First-principles data

With r2SCAN+rVV10, we obtain for Ge-doped wurtzite AlN with Ge on 18.8% of cation sites and charge-compensating vacancies on 6.25% of cation sites (no applied stress, one quasirandom Al36Ge9N48 supercell, single-domain homogeneous reversal by way of the h-BN-type structure) a mean displacement of the anion sublattice relative to the cation sublattice of 1.189 angstrom and a path-averaged effective charge of an anion of -2.99 e.